| formula | symmetry | case | method | result |
|---|---|---|---|---|
| Mg5Pd6Bi | Cmmm, #65 | - | r2SCAN meta-GGA | formation energy -0.6 eV/atom |
| FeAlTiO5 | Cmc21, #36 | (110)-oriented surface | r2SCAN+U | adsorption energy of CO on a metal or metalloid ion -0.51 eV |
| Ca3YPt4 | I4/mmm, #139 | (114)-oriented surface | r2SCAN meta-GGA | work function 3.0 eV |
| Li2Ga3SbO8 | R-3m, #166 | - | r2SCAN meta-GGA | shear modulus 78 GPa; Young's modulus 196 GPa |
| Pb24ZrTi7O40 | P1, #1 | - | r2SCANh | volume 18 Å³/atom |
| La2HfSe5 | Pnma, #62 | - | r2SCAN meta-GGA | density 7.06 g/cm³; energy above competing phases -4 meV/atom; cohesive energy 5.41 eV/atom |
| Hf6CN2 | P-31m, #162 | (10-10)-oriented surface | GGA-PBEsol | surface energy 2.3 J/m2 |
| Sc6Al2N | Fm-3m | - | r2SCAN meta-GGA | density 3.22 g/cm³; energy above competing phases 50 meV/atom; cohesive energy 4.76 eV/atom; states at Fermi level 0.90 per eV per atom |
| NdPt2AlSi | P4/nmm, #129 | (112)-oriented surface | r2SCAN meta-GGA | surface energy 1.3 J/m2 |
| Cu3Mo2O10 | P21/c, #14 | - | r2SCAN meta-GGA | elongation of the equilibrium shape 1.46; flatness of the equilibrium shape 2.45; share of the equilibrium shape on its main form of face 51 %; mean surface energy of the equilibrium shape 0.30 J/m²; formation energy of a 5 nm particle -1.317 eV per atom; sphericity of the equilibrium shape 0.72 |
| Ba4Ag3In | Pm, #6 | - | r2SCAN meta-GGA | shear modulus 10 GPa; Young's modulus 27 GPa |
| MgZrN2 | R-3m, #166 | - | r2SCAN meta-GGA | volume 11 Å³/atom |
| B6O | R-3m, #166 | - | r2SCAN+rVV10 | formation energy -0.8 eV/atom |
| Ni32Si32B | R3, #146 | without spin polarization | r2SCAN meta-GGA | calculated band gap 0.0 eV |
| HfNi6Si4 | R-3m, #166 | (10-11)-oriented surface, without spin polarization | GGA-PBEsol | work function 5.0 eV |
| ScCoAl | Cmcm, #63 | (001)-oriented surface | r2SCAN meta-GGA | surface energy 1.8 J/m2 |